Q: What does GFN1-xTB (tight binding) give for SnSi5C6 (P3m1) (+2.4% biaxial strain in the (0001) plane)?
A: The average electron effective mass is 0.79 mₑ.

Q: What does DFT (PBEsol) give for ordered Hf<sub>0.5</sub>Zr<sub>0.5</sub>GeO<sub>4</sub> (Pm)?
A: The average electron effective mass is 0.74 mₑ.

Q: What does r2SCAN meta-GGA give for ordered Mg<sub>0.5</sub>Zn<sub>0.5</sub>Sc<sub>2</sub>O<sub>4</sub> (F-43m) (-1.2% uniaxial strain along [001])?
A: The average electron effective mass is 0.62 mₑ.

Task: estimate the rev-vdW-DF2 result for O<sub>2</sub>PbSn (P4mm) (+1% uniaxial strain along [110]).
Answer: average electron effective mass 0.29 mₑ

Task: estimate the DFT (PBEsol) result for GeN<sub>4</sub>Si<sub>2</sub> (P2<sub>1</sub>/m) (remark: doubtful).
Answer: average electron effective mass 0.43 mₑ

Task: estimate the WC result for Al<sub>2</sub>LaO<sub>6</sub>Y (I-42m).
Answer: average electron effective mass 0.65 mₑ

Task: estimate the LAK result for MgZn3S4 (Pmm2).
Answer: average electron effective mass 0.24 mₑ

Task: estimate the DFT (PBEsol) result for Ba2ZrTiO6 (P4/mmm) (remark: doubtful).
Answer: average electron effective mass 0.65 mₑ